Simulation summary

Formula, Space group, Case, Functional, Remark, "Transition-state solution energy of Ag, highest saddle, vs. elemental bulk Ag [eV]"
HfB₂ (hafnium diboride), "P6/mmm, #191", Agᵢ diffusion, optB86b-vdW on r2SCAN geometries, not checked against measurements; may not be converged with the cell's size; a lower path may be missing, 14.36